DFT results

## O-deficient site (V_O) with added N close to the a-Al2O3/a-InGa3Zn2O8 interface, 1.1 angstroms inside the InGa3Zn2O8 (amorphous) from interface 1
TASK results
remark: one site in one model; includes a wider rearrangement of the stack; an unsure charge correction; its depth differs with its charge; the same calculation in HSE06 missed its lab check
Fermi level above the amorphous InGa3Zn2O8 VBM at which charge states +4 and +2 have equal formation energy: 1.01 eV